compound & space group & case & theory & result & lab value \\
\hline
Re47Pt & P-62m, #189 & - & DFT (r2SCAN) & net spin moment 0.00 Bohr magnetons per atom & - \\
thortveitite-type Zn2P2O7 & - & - & r2SCAN+rVV10 & ρ 4.32 g/cm³; E_hull (compound itself excluded from the hull) -19 meV per atom; E_coh 4.99 eV per atom & Zn2P2O7 (α, C2/c): density 4.13 g/cm³ (single crystal, X-ray density, X-ray diffraction) \\
NaSbAsF7 & P1, #1 & - & DD-RSH-CAM with spin-orbit coupling & calculated minimum direct energy gap less the fundamental gap with the dielectric-dependent range-separated hybrid DD-RSH-CAM 0.27 eV & - \\
Na2Be3S4 & P-4m2, #115 & P-for-S substitution & r2SCAN, against HSE06's band edges & dopant acceptor level above the valence band maximum 1.05 eV; trap depth of the deepest defect level, relative to the nearest band edge 1.05 eV & - \\